First-principles data

compound	system	theory	remark	mean bond length ⟨r⟩ of the stretching bonds [Å]
amorphous SiO2 with 4.1 OH/nm²	band of the symmetric C-H stretch of CH2 bonded to two C (mixed with the symmetric C-H stretch of CH3 bonded to C; one mode per cell) at the reacting site after the step O-H* + O-Si(nPr)Cl2* → (O)2Si(nPr)Cl* + HCl (earlier: Si(nPr)Cl3 binds at O-H and loses Cl as HCl), 1.5 nm² cell	GGA-PBEsol	one small patch, and a learned potential made the glass; the product may have lower forms	1.106